DFT results

With r2SCAN, we obtain for Mg4Zn3Ga (space group R-3m) an E_form of -0.08 eV atom⁻¹.